Formula	Case	Functional	Remark	Adsorption energy for molecular (undissociated) adsorption, negative if favorable [eV]
pristine TiN(100)	MoO2Br2 adsorbed, 1.16 nm² cell	optB88-vdW//r²SCAN+rVV10	not checked against measurements	-4.35
amorphous WO$_3$ with 4.1 × 10¹⁴ OH/cm² (model of W native oxide)	bis(ethylcyclopentadienyl)ruthenium adsorbed on a full inhibitor layer of bis(dimethylamino)dimethylsilane (bound by SiMe2(NMe2)2 + 2 H* → SiC4H13N* + C2H7N; 2.0 per nm²), less one molecule per cell,, 1.46 nm² cell	rev-vdW-DF2//r²SCAN+rVV10	not checked against measurements; one patch of a glass that a learned potential made	-1.01
amorphous MoO$_3$, OH coverage 4.1 nm⁻² (native MoOx model)	(dimethylamino)trimethylsilane adsorbed, 1.46 nm² cell	rev-vdW-DF2//r²SCAN+rVV10	not checked against measurements; a lower, reacted state exists; an electron probably moves on adsorption; one patch of a glass that a learned potential made; the adsorbed molecule is an ion	-0.82
clean W(110)	SiH2I2 adsorbed on a full inhibitor layer of (dimethylamino)trimethylsilane (bound by SiMe3(NMe2) → SiC5H14N* + ½ H2; 2.0 per nm²), less one molecule per cell,, 1.48 nm² cell	rev-vdW-DF2//r²SCAN+rVV10	not checked against measurements	-3.22
OH-terminated amorphous SiO$_2$ (4.1 OH nm⁻²)	MoO2Cl2 adsorbed on a full inhibitor layer of 2,2,6,6-tetramethyl-3,5-heptanedione (enol) (bound by Hthd + OH* → C11H19O2* + H2O; 1.4 per nm²), less one molecule per cell,, 1.45 nm² cell	r²SCAN+rVV10	not checked against measurements; one patch of a glass that a learned potential made; the slab has a lower form	-0.97
amorphous Si$_3$N$_4$ with surface densities of 4.3 NH$_2$ and 4.3 NH per nm²	tris(dimethylamino)silane adsorbed, 1.16 nm² cell	optB88-vdW//r²SCAN+rVV10	not checked against measurements; one patch of a glass that a learned potential made; the reference surface relaxed to a lower form; the slab has a lower form	-1.00
clean Cu(111)	H2O adsorbed on a full inhibitor layer of HCOOH (bound by HCOOH → CHO2* + ½ H2; 6.7 per nm²), 1.48 nm² cell	RPBE//r²SCAN+rVV10	r2SCAN+rVV10 missed its lab check on layers' densities and losses; includes a rearrangement of the surface	0.22
clean Ru(0001)	tris(dimethylamino)silane adsorbed on a full inhibitor layer of (dimethylamino)trimethylsilane (bound by SiMe3(NMe2) → SiC5H14N* + ½ H2; 1.9 per nm²), 1.57 nm² cell	rev-vdW-DF2//r²SCAN+rVV10	not checked against measurements	-0.51